{"formula": "Li3AgCu2P2S8", "sg": "C2", "xc": "GGA-PBEsol", "alloy formation enthalpy from the Aem2 parent compounds Ag₂CuPS₄ and Li₂CuPS₄ [meV atom⁻¹]": -2.114}
{"formula": "monoclinic Cu₂Ag₃LiP₂S₈", "sg": "C2", "xc": "SCAN", "remark": "doubtful: it includes the strain energy of another functional's geometry", "alloy formation enthalpy from the Aem2 parent compounds Ag₂CuPS₄ and Li₂CuPS₄ [meV atom⁻¹]": -3.870}